Computed values

r2SCAN+D3(BJ) run on SbAt3 in R-3, Ge substituting for Sb, 12.5% Ge finished: a = 7.563 Å, cell parameter along the c axis = 21.09 Å, ⟨d⟩ from the doped site to its 6 NNs = 3.025 Å, ΔV/V (per-atom volumes) = -1.681 %
r2SCAN meta-GGA run on LaAu2ZnAl2 in C2/m, cadmium substituting for gold (CdAu), 1 out of 8 finished: a = 7.646 Å, cell length b = 4.412 Å, cell parameter along the c axis = 7.239 Å, ⟨d⟩ from the doped site to its 7 NNs = 2.869 Å, ΔV/V (per-atom volumes) = 1.037 %
r2SCAN meta-GGA run on Na2GeHfSe4 in P2/m finished: a = 6.958 Å, cell length b = 3.939 Å, cell parameter along the c axis = 7.152 Å
r2SCAN+rVV10 run on 1T-TiSe2, silicon substituting for selenium (SiSe), 1 out of 18 finished: a = 3.543 Å, cell parameter along the c axis = 5.964 Å, ⟨d⟩ from the doped site to its 3 NNs = 2.607 Å, ΔV/V (per-atom volumes) = -2.319 %
r2SCAN meta-GGA run on In3Sn3Se8 in R-3m, tellurium substituting for selenium (TeSe) (next to 1 In and 3 Sn), 1 out of 16 finished: a = 8.156 Å, cell parameter along the c axis = 21.29 Å, ⟨d⟩ from the doped site to its 4 NNs = 2.968 Å, ΔV/V (per-atom volumes) = 1.185 %
r2SCAN meta-GGA run on Pb3TiSn2O9 in P3m1, indium substituting for lead (InPb) (site 3 of 3), 1 out of 6 finished: a = 5.712 Å, cell parameter along the c axis = 7.075 Å, ⟨d⟩ from the doped site to its 3 NNs = 2.321 Å, ΔV/V (per-atom volumes) = -0.114 %
DFT (PBEsol) run on V4AgTe8 in I-4m2, sulfur substituting for tellurium (S_Te) (4-fold site), 1 out of 16 finished: a = 7.629 Å, cell parameter along the c axis = 10.82 Å, ⟨d⟩ from the doped site to its 4 NNs = 2.490 Å, ΔV/V (per-atom volumes) = -2.455 %
DFT (PBEsol) run on MnPtCuAl in F-43m finished: a = 5.995 Å, ρ_calc = 10.50 g/cc, mean nearest-neighbour (NN) spacing = 2.596 Å, shortest interatomic distance = 2.596 Å